Calculated properties

| Compound | Space group | System | Functional | Remark | Result |
|---|---|---|---|---|---|
| cubic indium sesquioxide | - | scandium substituting for indium, In site (6 × O, 2.13–2.23 Å), q = 0 | DFT-r2SCAN | such values missed their lab check | initial-state O 1s binding-energy shift from the perfect crystal (mean over 2 atoms 2.1 Å from the defect's centre, the lower in value of 2 sorts there) -0.20 eV; initial-state O 1s binding-energy shift from the perfect crystal (mean over 2 atoms 2.1 Å from the defect's centre, the higher in value of 2 sorts there) -0.14 eV; initial-state O 1s binding-energy shift from the perfect crystal (mean over 2 atoms 2.2 Å from the defect's centre) -0.20 eV; initial-state O 1s binding-energy shift from the perfect crystal (mean over 2 atoms 3.8 Å from the defect's centre) 0.01 eV; initial-state O 1s binding-energy shift from the perfect crystal (mean over 2 atoms 4.3 Å from the defect's centre) 0.02 eV |
| glassy Ga2O3 | - | one He atom, site of lowest insertion energy in one supercell, nearest atom of the unperturbed glass 2.43 Å from its center, tightest contact He–O 2.50 Å | r2SCAN+rVV10 | not checked against measurements; a learned potential made the glass | solution energy (from the free gas, negative if bound) 0.10 eV; zero-point correction to the solution energy 0.05 eV |
| BC(ads) on Ir(211) | - | - | r2SCAN+rVV10//rev-vdW-DF2 | the same calculation in rev-vdW-DF2 missed its lab check | formation energy (against BH3(g), CH4(g) and H2(g)) -0.71 eV |
| InP(110) (initially clean) + 2.0 HCl(ads) per nm² | - | removal of one surface atom as PCl3(g), A = 1.47 nm² per surface cell | r2SCAN+rVV10 | not checked against measurements; an upper bound | removal energy (at the easiest site found, with any ligands taken from the surface) 5.74 eV |
| Ni-rich planar antiphase boundary with habit plane (1 0 0) and shift vector 1/2[1 -1 1] in NiAl with the CsCl structure | - | - | DFT-r2SCAN | - | radius of the largest interstitial hole, to the nearest nucleus 1.61 Å |
| [Cu(C7H6N2)(OH)] in water | - | linear, singlet, ligand bound by 1 ring N, protonated at ring N; ligand, in any protonation state: benzimidazole | ωB97M-V/SMD//B3LYP-D4 with no outer waters | - | Wiberg bond order from Cu to the ligand's ring N 0.28; Wiberg bond order from Cu to hydroxide 0.30 |
| amorphous indium gallium zinc oxide with an atomic ratio of In:Ga:Zn = 1:3:2 | - | O atom (bonded to 3 Ga; 2.80 Å from the defect) at an O vacancy (charge +2; the missing O was bonded to 3 Ga; nearest metals Ga at 1.9 Å, Ga at 1.9 Å, Ga at 2.4 Å, Zn at 2.7 Å and Zn at 3.1 Å) | LAK on r2SCAN geometries | such values missed their lab check; a learned potential made the glass | quadrupole coupling C_Q of ¹⁷O 4.00 MHz |
| ruthenium monoaluminide (RuAl) | Pm-3m | magnesium substituting for aluminum, chemical potentials bounded by the elemental phases or spontaneous vacancy formation, competing compounds not considered | optB86b-vdW on r2SCAN geometries | not checked against measurements | solution energy (Ru-rich, Mg from bulk Mg) 0.50 eV; solution energy (Al-rich, Mg from bulk Mg) 1.76 eV |
| nickel monosilicide (NiSi) | Pnma | (111) facet, outer planes as cut: Ni/Ni/Si/Ni at depths of 0.0/0.3/1.0/1.2 Å, axes: 5.2 × 3.4 × 5.6 Å | optB88-vdW//rev-vdW-DF2 | not checked against measurements | surface energy (at mid-range chemical potentials) 1.98 J/m2 |
| B19 IrW | - | (110) single crystal, in-plane transport perpendicular to [001], fully diffuse surface scattering (p = 0) | r2SCAN + a Boltzmann size-effect model | not checked against measurements; its bulk resistivity comes from a calculation that missed its lab check | square-wire resistivity at 295 K (5 nm wide) 25.9 μΩ cm; square-wire resistivity at 295 K (10 nm wide) 18.8 μΩ cm; square-wire resistivity at 295 K (20 nm wide) 15.2 μΩ cm |
| epsilon-Cu3Sn | Pmmn | DFT-r2SCAN optimised structure, a0 < c0 < b0 | r2SCAN+SOC + Boltzmann transport with a constant relaxation time | the same calculation in r2SCAN missed its lab check on Hall coefficients for a constant mean free path | ordinary weak-field Hall coefficient at 295 K (negative if electron-like) (field along a) 0.228 ×10⁻¹⁰ m³/C; ordinary weak-field Hall coefficient at 295 K (negative if electron-like) (field along b) 0.508 ×10⁻¹⁰ m³/C; ordinary weak-field Hall coefficient at 295 K (negative if electron-like) (field along c) 1.19 ×10⁻¹⁰ m³/C; ordinary weak-field Hall coefficient at 295 K (negative if electron-like) (averaged over directions) 0.642 ×10⁻¹⁰ m³/C |
| dissociative electron attachment to gas-phase CF3CHFCHF2 producing CF3CHF⁻ and CHF2 | - | parent molecule: 1,1,1,2,3,3-hexafluoropropane | PBE0-D3(BJ)//ωB97X-D3(BJ) | not checked against measurements | thermochemical threshold energy at 0 K 2.39 eV |
| gaseous TiCpMe2 | - | name: (cyclopentadienyl)dimethyltitanium | binary-encounter-Bethe (BEB) theory on Hartree-Fock orbitals with an ωB97M-V threshold | not checked against measurements; Hartree-Fock's electronic state may differ from DFT's | peak total electron-impact ionization cross section 21.2 Å²; electron energy at the peak of the ionization cross section 71 eV |
| Al_Si at the coincidence interface of B20 CoSi(001) with O-terminated α-quartz SiO2(0001) | - | most favorable segregation site, 1 solute per 1.54 nm², supercell with 8:7 surface cells, rotation angle 0°, in-plane strains in SiO2 of 2.9% and 1.8% | DFT-r2SCAN | an idealized interface, with no sites tried inside the SiO2; the partner has distorted; the host has moments that may be an artifact; the interface was relaxed in a higher electronic state | shortest Al-O distance from the solute 1.70 Å; Bader charge of the Al solute 2.33 e; Hirshfeld magnetic moment of the Al solute 0.01 μB; Voronoi volume of the Al solute 12.5 Å³ |
| alpha-aluminium oxide | - | nitrogen substituting for oxygen, charge 0, spin 1/2, about C2 symmetry, nucleus: Al with 6 O at 1.85 to 2.02 Å, 4.69 Å from the atom with the most spin, mean of 2 alike | r2SCAN on HSE06 geometries | the isotropic part lacks core polarization | isotropic ²⁷Al hyperfine coupling a 3.57 MHz; axial ²⁷Al hyperfine coupling b (A∥ = a + 2b) 0.81 MHz |
| B adsorbed on Al/Sc-terminated Al3Sc(111) | - | B at its most stable site, 1.1 atoms/nm² | RPBE on rescaled rev-vdW-DF2 geometries | the same calculation in rev-vdW-DF2 missed its lab check on pure metals | adsorption energy (B taken from gaseous BH3 minus 3/2 H2, negative if exothermic) -0.16 eV |